DFT results

| Formula | Space group | System | Method | Remark | Result |
|---|---|---|---|---|---|
| pyrite-type PtSb2 | Pa-3 | (111) surface, 11.2 Å film | PBEsol | doubtful: the cells may differ in a second way, such as a distortion that only some of them made, so their differences needn't come from the stated change | γ_surf 1.1 J/m² |
| Ga2In3As5 | R3m | - | PBEsol | - | V/N 26 Å³ per atom |
| hexagonal BN | P-6m2 | ultrathin sheet, 1L | LDA | - | ionization energy 6.1 eV |
| GeC | P-6m2 | sheet, 2 layers | HSE06@PBE | doubtful | conduction band minimum below the vacuum level 2.6 eV |